Simulation summary

formula, symmetry, system, theory, result
PdRuTe4, No. 14, "(010) facet, sites: 2", "RPA, on RPBE's structures", E_ads^RPA(CO) -1.54 eV
Sc4ZrN4, R-3m, -, r2SCAN, energy relative to competing phases 47 meV per atom; density of states at the Fermi level 0.38 per eV per atom